{"formula": "Rh(Me-amd)(CO)2 adsorbed on Al/Rh-terminated RhAl(110)", "case": "Me-amd: N,N'-dimethylacetamidinate", "xc": "rev-vdW-DF2", "remark": "this method missed its lab check on binding energies", "adsorption free energy in the harmonic approximation at 200 °C and 10 Pa [eV]": -1.43, "adsorption free energy in the harmonic approximation at 300 °C and 10 Pa [eV]": -1.10, "adsorption free energy in the harmonic approximation at 400 °C and 10 Pa [eV]": -0.78}
{"formula": "Si₂H₆ adsorbed on C49 TiSi₂(021) with Si termination (a < c < b setting)", "xc": "r2SCAN+rVV10//rev-vdW-DF2", "remark": "the same calculation in rev-vdW-DF2 missed its lab check on binding energies", "adsorption free energy in the harmonic approximation at 200 °C and 10 Pa [eV]": 0.81, "adsorption free energy in the harmonic approximation at 300 °C and 10 Pa [eV]": 1.05, "adsorption free energy in the harmonic approximation at 400 °C and 10 Pa [eV]": 1.27}
{"formula": "atomic Cl adsorbed on Ru(0001)", "xc": "rev-vdW-DF2", "remark": "this method missed its lab check on binding energies", "adsorption free energy in the harmonic approximation at 200 °C and 10 Pa [eV]": -3.01, "adsorption free energy in the harmonic approximation at 300 °C and 10 Pa [eV]": -2.80, "adsorption free energy in the harmonic approximation at 400 °C and 10 Pa [eV]": -2.59}
{"formula": "Si-terminated NiSi₂(111) slab with adsorbed cyclo[C(CH₂CH₃)(SiCl₃)CHCHCHCH]", "xc": "optB88-vdW//rev-vdW-DF2", "remark": "the same calculation in rev-vdW-DF2 missed its lab check on binding energies", "adsorption free energy in the harmonic approximation at 200 °C and 10 Pa [eV]": 0.44, "adsorption free energy in the harmonic approximation at 300 °C and 10 Pa [eV]": 0.75, "adsorption free energy in the harmonic approximation at 400 °C and 10 Pa [eV]": 1.05}